First-principles data

r2SCAN+D3(BJ) predicts that C<sub>8</sub>H<sub>5</sub>ClAs<sub>4</sub> in P-1 has a hole conductivity effective mass (directional harmonic mean) of 1.869 mₑ.

MS-PBEl gives C<sub>2</sub>H<sub>8</sub>N<sub>2</sub> in P2<sub>1</sub>/c (remark: doubtful) a hole conductivity effective mass (directional harmonic mean) of 1.615 mₑ.

MS0 predicts that LiBGeS<sub>4</sub> in I-4 has a hole conductivity effective mass (directional harmonic mean) of 0.665 mₑ.

PBEsol predicts that MgHg<sub>2</sub>Zn<sub>3</sub>Te<sub>6</sub> in Pmm2 (pressure: 1 GPa) has a hole conductivity effective mass (directional harmonic mean) of 0.152 mₑ.